- amorphous HfO2 with 6.7 OH per nm², reaction C2H5S2* + H* → ethanedithiol at a full inhibitor layer of 1,2-ethanedithiol (bound by ethanedithiol + OH* → C2H5S2* + H2O; 3.3 per nm²), 1.19 nm² cell: r2SCAN+rVV10 (remark: this method missed its lab check on layers' densities and losses; one patch of a glass that a learned potential made) activation barrier 0.84 eV, reaction energy (to the adsorbed products) 0.65 eV, reaction energy (to the separated products) 1.84 eV, desorption energy of the gaseous product 1.19 eV
- amorphous Si$_3$N$_4$ with 4.3 × 10¹⁴ F/cm² and 4.3 × 10¹⁴ NH/cm², reaction F* + Hf(OtBu)4 → OtBu* + HfF(OtBu)3 (Hf(OtBu)4 = tetrakis(tert-butoxo)hafnium), 1.16 nm² cell: rev-vdW-DF2//r2SCAN+rVV10 (remark: r2SCAN+rVV10 missed its lab check on barriers; crowded by its periodic images; its edge-sharing tetrahedra may be unusually reactive; one patch of a glass that a learned potential made; the slab has a lower form) activation barrier (from the adsorbed state) 1.30 eV, transition-state energy (relative to the separated reactants) 0.21 eV
- bare TiN(100), reaction RuCpEt(CO)2 → Ru(C5H5)Et(CO)* + CO* (RuCpEt(CO)2 = dicarbonyl(cyclopentadienyl)(ethyl)ruthenium) at a full inhibitor layer of bis(dimethylamino)dimethylsilane (bound by SiMe2(NMe2)2 → SiC4H12N* + C2H6N*; 1.1 per nm²), 1.78 nm² cell: optB88-vdW//r2SCAN+rVV10 (remark: not checked against measurements; from a constrained structure, not a true saddle; its electronic state is in doubt) activation barrier (from the adsorbed state) 1.36 eV
- a-Al$_2$O$_3$ (7.2 OH/nm²), reaction O-H* + MoO2(acac)2 → O-MoO2(acac)* + Hacac (MoO2(acac)2 = bis(acetylacetonato)dioxomolybdenum) at a full inhibitor layer of acetylacetone (enol) (bound by Hacac + OH* → C5H7O2* + H2O; 3.6 per nm²), 1.11 nm² cell: rev-vdW-DF2//r2SCAN+rVV10 (remark: not checked against measurements; crowded by its periodic images; one patch of a glass that a learned potential made; the slab has a lower form) activation barrier (from the adsorbed state) 2.56 eV
- amorphous TiO$_2$ surface with 4.1 OH groups per nm² after bis(tert-butylimido)bis(dimethylamido)molybdenum reacts with O-H* to form O-Mo(NtBu)2(NMe2)* and release dimethylamine, reaction Mo(NtBu)2(NMe2)* + H2 → MoH(NtBu)2* + HNMe2 (with further changes of bonds), 1.46 nm² cell: rev-vdW-DF2//r2SCAN+rVV10 (remark: not checked against measurements; one patch of a glass that a learned potential made; other bonds change too; the precursor's own reaction is doubtful) activation barrier (from the adsorbed state) 0.52 eV, transition-state energy (relative to the separated reactants) 0.41 eV, reaction energy (from the separated reactants to the adsorbed products) -0.51 eV, reaction energy (from the separated reactants to the separated products) 0.43 eV, desorption energy of the gaseous product 0.94 eV
- bare Ru(0001), reaction C8H18O3P* + H2O → OctPO3H2 + OH* at a full inhibitor layer of octylphosphonic acid (bound by OctPO3H2 → PC8H18O3* + ½ H2; 5.7 per nm²), 1.57 nm² cell: RPBE//r2SCAN+rVV10 (remark: r2SCAN+rVV10 missed its lab check on layers' densities and losses; a higher saddle may lie on the way; includes a rearrangement of the surface; other bonds change too) activation barrier (from the adsorbed state) 3.83 eV
- wurtzite CoO(0001) with 5.7 bridging OH per nm² (a model of native cobalt oxide), reaction SiMe2(NMe2)2 → SiMe2(NMe2)* + NMe2* (SiMe2(NMe2)2 = bis(dimethylamino)dimethylsilane), 1.40 nm² cell: rev-vdW-DF2//r2SCAN+rVV10 (remark: r2SCAN+rVV10 missed its lab check on barriers; includes a rearrangement of the surface; this method nearly closes the oxide's gap) activation barrier (from the adsorbed state) 0.69 eV
- bare Cu(111) surface, reaction TiI4 → TiI3* + I*, 0.88 nm² cell: rev-vdW-DF2//r2SCAN+rVV10 (remark: r2SCAN+rVV10 missed its lab check on barriers) activation barrier (from the adsorbed state) 0.18 eV, transition-state energy (relative to the separated reactants) -2.08 eV
- clean NiSi(010) (Pnma setting, b the shortest axis), reaction Ru(EtCp)2 → C14H17Ru* + H* (by C-H scission; Ru(EtCp)2 = bis(ethylcyclopentadienyl)ruthenium), 1.13 nm² cell: r2SCAN+rVV10 (remark: this method missed its lab check on barriers; a higher saddle may lie on the way; crowded by its periodic images; the adsorbed molecule has a nearly broken bond; the slab has a lower form) activation barrier (from the adsorbed state) 0.96 eV
- bare W(110) surface, reaction C8H18O3P* → C8H18O2P* + O* at a full inhibitor layer of octylphosphonic acid (bound by OctPO3H2 → PC8H18O3* + ½ H2; 5.4 per nm²), 1.48 nm² cell: rev-vdW-DF2//r2SCAN+rVV10 (remark: r2SCAN+rVV10 missed its lab check on layers' densities and losses; an unconfirmed saddle; the saddle covers only part of the step) activation barrier 0.88 eV
- methylated amorphous SiO2 (a model of SiOCH), with 2.8 Si-CH3 and 1.4 OH per nm², carrying the product of O-H* + Mo(cht)(CO)3 → O-Mo(CO)3(cht·H)*, reaction Mo(CO)3(cht·H)* + H2 → Mo(CO)2(cht·H)(H2)* + CO, 1.45 nm² cell: optB88-vdW//r2SCAN+rVV10 (remark: not checked against measurements; an unconfirmed saddle; one patch of a glass that a learned potential made; the ligand could probably leave far faster unaided; the precursor's own reaction is doubtful; the slab may have a lower form) activation barrier (from the adsorbed state) 0.88 eV, transition-state energy (relative to the separated reactants) 0.77 eV
- a-InGaZnO$_4$ (6.9 OH/nm²), reaction O-H* + MoF6 → O-MoF5* + HF (with that O pulled off the surface in the product's settled form), 1.16 nm² cell: HSE06-D3(BJ)//r2SCAN+rVV10 (remark: r2SCAN+rVV10 missed its lab check on barriers; a lower, reacted state exists; includes a rearrangement of the surface; one patch of a glass that a learned potential made; other bonds change too; the slab has a lower form) activation barrier (from the adsorbed state) 0.94 eV
- Si$_{0.5}$Ge$_{0.5}$(100) with Si–Ge dimers each carrying OH on the Si and H on the Ge, the OH alternating sides along the row, reaction O-H* + Ru(EtCp)2 → O-Ru(EtCp)* + EtCpH (Ru(EtCp)2 = bis(ethylcyclopentadienyl)ruthenium), 1.22 nm² cell: r2SCAN+rVV10 (remark: this method missed its lab check on barriers; one random arrangement of the alloy) activation barrier (from the adsorbed state) 2.05 eV, transition-state energy (relative to the separated reactants) 1.05 eV
- amorphous WO3 with 4.1 OH per nm² (a model of tungsten's native oxide), carrying the product of MoO2(acac)2 → MoO2(acac)* + acac*, reaction MoO2(acac)* + H2 → MoHO2* + Hacac, 1.46 nm² cell: r2SCAN+rVV10 (remark: not checked against measurements; one patch of a glass that a learned potential made; the precursor's own reaction is doubtful) activation barrier (from the adsorbed state) 1.13 eV, transition-state energy (relative to the separated reactants) 1.06 eV, reaction energy (from the separated reactants to the adsorbed products) 0.94 eV
- amorphous-like RuO$_2$ layer on Ru(0001) with 3.8 surface OH per nm² (modelling Ru's native oxide), reaction HfCpCl3 → Hf(C5H5)Cl2* + Cl* (HfCpCl3 = trichloro(cyclopentadienyl)hafnium), 1.57 nm² cell: optB88-vdW//r2SCAN+rVV10 (remark: r2SCAN+rVV10 missed its lab check on barriers; a structure isn't fully relaxed; an unconfirmed saddle; includes a change of the surface's moments; its electronic state is in doubt; one patch of a glass that a learned potential made) activation barrier (from the adsorbed state) 0.39 eV
- Si(100)-(2×1), with one NH2 and one H on each dimer, and every NH2 on the same side of the row, reaction N-H* + Ru(dmbd)(CO)3 → N-Ru(CO)3(dmbd·H)* (Ru(dmbd)(CO)3 = tricarbonyl(2,3-dimethylbutadiene)ruthenium), 1.18 nm² cell: HSE06-D3(BJ)//r2SCAN+rVV10 (remark: r2SCAN+rVV10 missed its lab check on barriers; a lower path may exist) activation barrier (from the adsorbed state) 1.68 eV, transition-state energy (relative to the separated reactants) 1.00 eV
- clean distorted cubic-phase TaN(100), reaction Ru(chd)(CO)3 → C9H7O3Ru* + H* (by C-H scission, on the surface's metal atoms; Ru(chd)(CO)3 = tricarbonyl(1,3-cyclohexadiene)ruthenium), 1.54 nm² cell: RPBE//r2SCAN+rVV10 (remark: r2SCAN+rVV10 missed its lab check on barriers; a structure isn't fully relaxed; its electronic state is in doubt; other bonds change too; the ideal slab's distortion is peculiar to this cell) activation barrier (from the adsorbed state) 1.62 eV, transition-state energy (relative to the separated reactants) 1.21 eV
- bare Mo(110) surface, reaction HfCp2Me2 → Hf(C5H5)2Me* + Me* (HfCp2Me2 = bis(cyclopentadienyl)dimethylhafnium), 1.12 nm² cell: r2SCAN+rVV10 (remark: this method missed its lab check on barriers; a higher saddle may lie on the way; a lower path may exist; other bonds change too; the adsorbed molecule has a nearly broken bond) activation barrier (from the adsorbed state) 0.00 eV
- amorphous MoO3 with 4.1 OH per nm² (a model of molybdenum's native oxide), carrying the product of Mo(MeCp)(CO)2(NO) → Mo(MeCp)(CO)(NO)* + CO, reaction Mo(MeCp)(CO)(NO)* + H2 → MoH(MeCp)(CO)(NO)* + H* (with that H on an atom that held the fragment, with further changes of bonds), 1.46 nm² cell: HSE06-D3(BJ)//r2SCAN+rVV10 (remark: not checked against measurements; a spin crossing wasn't calculated; its electronic state is in doubt; one patch of a glass that a learned potential made; the precursor's own reaction is doubtful) activation barrier (from the adsorbed state) 1.03 eV, transition-state energy (relative to the separated reactants) 0.92 eV